Computed values

At the r2SCAN+U+rVV10 shifted to the HSE06 gap level, TlWH₂Cl₈ (P1̄) shows a refractive index at long wavelengths of 2.12, an electronic permittivity of 4.48, a refractive index at 589 nm of 2.31, a birefringence at long wavelengths of 0.174, a birefringence at 589 nm of 0.258 and an onset of direct absorption at 1 per μm of 1.44 eV. According to r2SCAN shifted to the HSE06 gap, EuSiN₂ (I4̄2d) has a refractive index at long wavelengths of 2.38, an electronic permittivity of 5.65, a refractive index at 589 nm of 2.57, a birefringence at long wavelengths of 0.093, a birefringence at 589 nm of 0.132 and a Abbe number of 5.5. At the r2SCAN+rVV10 shifted to the HSE06 gap level, NaBeScTe₃ (Cmcm) shows a refractive index at long wavelengths of 2.80, an electronic permittivity of 7.84, a refractive index at 589 nm of 3.34, a birefringence at long wavelengths of 0.294, a birefringence at 589 nm of 0.559 and an onset of direct absorption at 1 per μm of 1.68 eV. According to r2SCAN+rVV10 shifted to the HSE06 gap, InSbS₃ (C2/m) has a refractive index at long wavelengths of 2.98, an electronic permittivity of 8.90, a refractive index at 589 nm of 3.53, a birefringence at long wavelengths of 0.324, a birefringence at 589 nm of 0.716 and an onset of direct absorption at 1 per μm of 1.99 eV.